Simulation summary

| crystal | space group | case | method | remark | result |
|---|---|---|---|---|---|
| the gas-phase ligand exchange CoCp2 + AlCl3 → CoCpCl + AlCpCl2 | - | - | ωB97M-V//ωB97X-D3(BJ) | not checked against measurements; spin-contaminated | transition-state enthalpy at 298 K (relative to the separated reactants, doublet path, step 1 of 2) -3.7 kJ/mol |
| amorphous Ga-Zn mixed oxide with a molar Ga-to-Zn ratio of 1:1 | - | Zn atom (bonded to 3 O; to 4 O without the defect; 2.58 Å from the defect) at an O vacancy holding two H (charge +2; as one H on metal and a hydroxyl; the missing O was bonded to 2 Ga and 2 Zn; nearest metals Ga at 1.8 Å, Zn at 2.6 Å, Zn at 2.9 Å, Ga at 3.0 Å and Zn at 3.1 Å) | HSE06 on r2SCAN geometries | such values missed their lab check; a learned potential made the glass | electric quadrupole interaction constant C_Q(⁶⁷Zn) 51.7 MHz |
| amorphous phase of In-Ga-Zn-O with 2:1:2 cation stoichiometry | - | Ga atom (bonded to 4 O; 4.00 Å from the defect) at interstitial H (charge +1; as a hydroxyl; nearest metals Ga at 2.3 Å, Zn at 2.5 Å, In at 2.5 Å, Ga at 2.6 Å and Zn at 2.9 Å) | HSE06 on r2SCAN geometries | such values missed their lab check; a learned potential made the glass | NQCC C_Q for Ga-71 19.1 MHz |
| gas-phase reaction Mg(acac)2(NMe3) → Mg(acac)2 + NMe3 | - | acac: acetylacetonato | PBE0-D3(BJ) | not checked against measurements | bond-breaking enthalpy at 298 K 61.2 kJ/mol; reaction entropy at a temperature of 298 K and a pressure of 1 bar 156 J/(mol K) |
| reaction C2* → 2 C* on Ru(0001) precovered with 11.8 F per nm² | - | slab area 1.02 × 10⁻¹⁴ cm² per cell | harmonic transition-state theory on optB88-vdW//rev-vdW-DF2 | the same calculation in rev-vdW-DF2 missed its lab check on clean surfaces' barriers; the layer rearranges into a higher form than its reference, and a lower one may exist; the barrier may be too high, as the path starts above the reactants' lowest state | log10(k1/s⁻¹), forward step, T = 200 °C -6.4; log10(k1/s⁻¹), forward step, T = 300 °C -3.0; log10(k1/s⁻¹), forward step, T = 400 °C -0.6 |
| P21/c Hf₀.₅Zr₀.₅O₂ with 12.5% of the cations replaced by Yb, charge-balanced by O vacancies at 3.12% site concentration | - | relaxed lattice parameters and positions (zero stress), one Hf₁₄Zr₁₄Yb₄O₆₂ SQS, no configurational averaging | LDA | not checked against measurements | energy difference from the polar Pca2_1 phase, E − E(Pca2_1) -19.9 meV per formula unit |
| Cu(111) carrying one adatom | - | reaction Cu* + Htfac(g) → Cu(tfac)* + 0.5 H2(g) (tfac = trifluoroacetylacetonate) at the added Cu atom (originally bonded to 3 Cu), periodic surface cell, 1.37 nm² in area | r2SCAN+rVV10 | not checked against measurements | ΔE of ligand uptake -1.23 eV |
| monoclinic hafnium oxide | - | Hf-site La, charge +1, spin 1, about C1 symmetry, nucleus: Hf with 7 O at 2.02 to 2.29 Å, 3.92 Å from the atom with the most spin | HSE06 | a lower, rearranged state exists; the isotropic part lacks core polarization | isotropic hyperfine coupling constant of ¹⁷⁷Hf 2.60 MHz; ¹⁷⁷Hf dipolar HFC A_dip (A∥ = A_iso + 2A_dip) 1.73 MHz |
| H interstitial near the amorphous HfO₂/amorphous InGa₃Zn₂O₈ interface | - | 0.2 Å inside a-InGa₃Zn₂O₈ from interface 1, coordinated by 1 O (q = +1) or by 1 Hf and 1 Zn (q = -1), EF = EV of a-InGa₃Zn₂O₈, H₂ molecule reference | HISS | one site in one model; not checked against measurements | E_form(q = +1) -4.29 eV; E_form(q = 0) 2.33 eV; E_form(q = -1) 5.12 eV |
| single Cl-for-O substitution in an amorphous oxide with cation composition In:Ga:Zn = 3:1:1 | - | in place of an O atom that was bonded to Ga at 1.85 and 1.95 Å and In at 2.16 Å, Fermi level at the bottom of the conduction band, with 1/2 Cl₂ and 1/2 O₂ as references | r²SCAN | a learned potential made the glass; not checked against measurements; one site in one model | E_form, charge state +1 0.48 eV |
| amorphous TiO₂ surface with an OH density of 4.1 nm⁻² | - | trimethoxy(propyl)silane adsorbed, 1.46 nm² of surface per supercell | rev-vdW-DF2//r2SCAN+rVV10 | not checked against measurements; one patch of a glass that a learned potential made | adsorption energy for molecular (undissociated) adsorption, negative if favourable -1.17 eV |
| O⁺ elimination from MoOCl(NH₂)⁺ in vacuum to yield MoCl(NH₂) | - | - | ωB97M-V//ωB97X-D3(BJ) | not checked against measurements | dissociation energy D_0 12.05 eV |
| wurtzite aluminum nitride | P6₃mc | native N interstitial, charge -2, spin 1/2, about Cs symmetry, nucleus: N with 3 Al at 1.77 to 1.92 Å, part of the defect, 2.08 Å from the atom with the most spin | r2SCAN on HSE06 geometries | this charge is never the stable one | e²Qq/h (¹⁴N) 3.66 MHz; integrated spin magnetization in the atom's Voronoi volume 0.383 electrons |
| molybdenum | Im3̄m | (4 3 1̄) surface plane, vicinal to (110), no surface reconstruction | PBEsol | not checked against measurements | work function Φ 4.41 eV |
| a-Si₃N₄ surface bearing 4.3 NH₂ groups and 4.3 NH groups per nm² | - | reaction APTES → SiC9H23NO3* (in which the surface's N-Si bond parts; APTES = (3-aminopropyl)triethoxysilane), at a gas pressure of 10 Pa, in a 1.16 nm² simulation cell | transition-state theory on r2SCAN+rVV10 | this method missed its lab check on sticking probabilities; its edge-sharing tetrahedra may be unusually reactive; one patch of a glass that a learned potential made; other bonds change too; the slab has a lower form; with estimated vibrations | log10 of the backward rate constant (s⁻¹) at 250 °C -4.1 |
| the gas-phase reaction TiF3Cl → TiF2Cl + F | - | - | a collision-limit estimate on r2SCAN-D4//PBE0-D3(BJ) | not checked against measurements | log10 of an upper bound on the high-pressure rate constant in s⁻¹ at 200 °C -45.5; log10 of an upper bound on the high-pressure rate constant in s⁻¹ at 300 °C -34.5; log10 of an upper bound on the high-pressure rate constant in s⁻¹ at 400 °C -26.8 |
| solid Ga2(C11H24Te2)Cl6 (C11H24Te2 has SMILES CC(C)(C)[Te]CCC[Te]C(C)(C)C) | - | molecular crystal, space group P-1, 2 formula units per primitive cell | r2SCAN+rVV10//rev-vdW-DF2 | the same calculation in rev-vdW-DF2 missed its lab check on differences between like compounds; melting and decomposition are ignored | decimal logarithm of the saturated vapour pressure in Pa at 25 °C -15.2; decimal logarithm of the saturated vapour pressure in Pa at 275 °C 0.1; decimal logarithm of the saturated vapour pressure in Pa at 325 °C 1.7; decimal logarithm of the saturated vapour pressure in Pa at 375 °C 2.9; sublimation temperature T_sub at a vapour pressure of 1 mmHg 616 K |
| SiO₂ on polar 4H-SiC surfaces | - | Si atom (bonded to 4 C at 1.81 to 1.92 Å; bonded to the added C; 3.0 Å into the 4H-SiC from the interface at the Si face (0001) of 4H-SiC) at interstitial C (charge -1; spin moment 1 μB; 3.1 Å into the 4H-SiC from the interface at the Si face (0001) of 4H-SiC) in a stack | HSE06 | one small model of the interface | IAO atomic charge of silicon in the electronic ground state 1.09 e |
| monoclinic (P21/c) ZrO2 with La on 6.25% of the cation sites, compensating vacancies on 1.56% of the O sites and uncompensated vacancies on 1.56% of the O sites | - | stress-free, one quasi-random Zr30La2O62 cell | HSE06 | not checked against measurements | direction-averaged clamped-strain static permittivity 20.4; mean high-frequency relative permittivity 4.70; ε_min^S (static, smallest principal value) 17.3; second-largest principal static permittivity at constant strain 21.1; maximum principal value of the clamped static dielectric tensor (constant strain) 22.8 |
| dissociation equilibrium [Bi(H₂PO₄)(H₂O)₇]²⁺ ⇄ H⁺ + [Bi(H₂PO₄)(OH)(H₂O)₄]⁺ + 2 H₂O in aqueous medium | - | ligand, in any protonation state: phosphate | PBE0-D3(BJ)/SMD//B3LYP-D4 with 12 explicit outer waters | the same calculation in ωB97M-V/SMD missed its lab check; the method's mean absolute error on like measurements is 2.2 log units | negative base-10 logarithm of the acid dissociation constant at 25 °C 1.7 |
| gas-phase dissociative electron attachment e⁻ + Si(iBu)Cl3 → SiCl3⁻ + iBu | - | - | ωB97M-V//ωB97X-D3(BJ) | not checked against measurements | Eth (thermochemical, 0 K) 0.94 eV |
| Al₂NiSc | Cmcm | (111) surface orientation, in-plane transport direction orthogonal to [11̄0], no grain boundaries, purely diffuse surface scattering | r2SCAN + a Boltzmann size-effect model | not checked against measurements; its bulk resistivity comes from a calculation that missed its lab check | resistivity of a 5 nm wide square wire at 295 K 66.3 μΩ·cm; resistivity of a 10 nm wide square wire at 295 K 43.9 μΩ·cm; resistivity of a 20 nm wide square wire at 295 K 32.5 μΩ·cm |
| gas-phase reaction InMe2(StBu) → InMe2 + StBu | - | - | CCSD(T)//PBE0-D3(BJ) | not checked against measurements | bond-breaking enthalpy at 298 K 313.8 kJ/mol |
| amorphous SiO2 with 4.1 Si-CH3 per nm² | - | C atom (in a molecule with no bond to the surface; bonded to N and 2 C; C-N 1.38 Å, C-C 1.40 to 1.41 Å) of intact adsorbed benzotriazole, coverage 0.69 per nm² | r2SCAN+rVV10 | one small patch, and a learned potential made the glass | height along the surface normal, measured from the adsorbate-free slab's topmost heavy atom -0.4 angstrom |
| bare C54-TiSi2(001) | - | reaction aniline → C6H6N* + H* (by C-H scission), 1.57 nm² cell, gas at 10 Pa | transition-state theory on rev-vdW-DF2//r2SCAN+rVV10 | this method missed its lab check on sticking probabilities; includes a rearrangement of the surface; the slab has a lower form; with estimated vibrations | log10 of the first-order rate constant for reaction of the adsorbed species, in s⁻¹, at 250 °C 3.1 |
| a free-standing (111) film of 2 cation layers cut from polar orthorhombic (Pca21) Hf0.5Zr0.5O2 | - | polar axis c, Hf and Zr in alternate planes, bare | one-shot HSE06 on r2SCAN+rVV10 orbitals and geometries | not checked against measurements | bulk energy of the parent phase with respect to monoclinic P21/c bulk 66.1 meV per cation |
| am-InGaZnO₄ | - | O atom (bonded to 1 In, 1 Ga and 1 Zn; 2.82 Å from the defect) at an O vacancy (charge 0; the missing O was bonded to 1 In, 1 Ga and 1 Zn; nearest metals In at 1.6 Å, Ga at 1.6 Å, Zn at 2.7 Å, Zn at 3.1 Å and Ga at 3.4 Å) | LAK on r2SCAN geometries | such values missed their lab check; a learned potential made the glass | nuclear quadrupole coupling constant C_Q of ¹⁷O 4.52 MHz |
| the gas-phase reaction MoO2Br2 + Si(OSiH3)3 → MoO2Br + SiBr(OSiH3)3 | - | second reactant: a molecular model of an E′ centre, which is a threefold Si with an unpaired electron; surface modeled: silica | PBE0-D3(BJ)//ωB97X-D3(BJ) | not checked against measurements; part of the path wasn't followed, so the barrier may be higher | transition-state enthalpy at 298 K (relative to the separated reactants, doublet path) -25.9 kJ/mol |
| the gas-phase dissociative ionization e⁻ + NbFCl → NbCl + F⁺ + 2 e⁻ | - | - | ωB97M-V//ωB97X-D3(BJ) | not checked against measurements | Eth (thermochemical, 0 K) 23.87 eV |
| wurtzite cadmium selenide | - | Cr at an interstitial site | r2SCAN+rVV10 | a lower state may be missing | number of singly occupied orbitals in the +2 charge state 4; number of singly occupied orbitals in the +1 charge state 5; m_loc(Cr), q = +2, PAW-sphere projection 3.49 μ_B; m_loc(Cr), q = +1, PAW-sphere projection 3.90 μ_B |
| neutral Ga atom interacting with a neutral Kr atom in vacuum | - | lowest electronic state found, relative to the separated-atom limit | scalar-relativistic PBE0 | not checked against measurements | pair interaction energy at an interatomic distance of 2 Å 3.295 eV; pair interaction energy at an interatomic distance of 2.2 Å 1.684 eV; pair interaction energy at an interatomic distance of 2.4 Å 0.848 eV; pair interaction energy at an interatomic distance of 2.6 Å 0.410 eV; pair interaction energy at an interatomic distance of 2.8 Å 0.184 eV; pair interaction energy at an interatomic distance of 3 Å 0.071 eV |
| the second transition state in the aqueous cleavage of the Si-As bond of SiH2(OH)-AsH2 (a cluster model of arsenic-doped silicon) by OH⁻ | - | 3 further explicit waters, etchant at 1 mol/L, associative path; at this point: Si-As breaks | ωB97M-V/SMD//B3LYP-D4 | - | Wiberg bond order between the central Si and the leaving As 0.29; q_IAO(central Si) 1.28 e; leaving-arsenic IAO charge -0.64 e |